Simulation summary

amorphous SiO₂ with 4.1 F atoms/nm², Cl atom (in CH3AlCl; bonded to Al) of reacted AlMe2Cl (split into CH3AlCl (on O) and CH3 (on Si)), adsorbed at a surface density of 0.69 × 10¹⁴ per cm² by r2SCAN on r2SCAN+rVV10 geometries (remark: one small patch, and a learned potential made the glass; the surface is metastable, as it has a lower form; other products may be lower) -> Q_Bader of Cl (ground state) -0.82 e, Bader charge on core-ionised Cl, counting the hole's positive charge 0.02 e, number of electrons gained by the adsorbate on core-hole formation from Bader analysis, which overestimates the charge transfer 0.12
SiO₂ layer on the (001) surface of silicon, O vacancy (charge 0; 5.3 Å into the amorphous SiO2 from the interface; nearest its centre are Si at 1.4 Å, Si at 1.4 Å and O at 2.1 Å) in a stack by PBEsol on HSE06 geometries (remark: atoms' shifts narrowly missed their lab check; one small model of the interface) -> defect-induced initial-state O 1s core-level shift for one atom 3.9 Å from the defect center -0.02 eV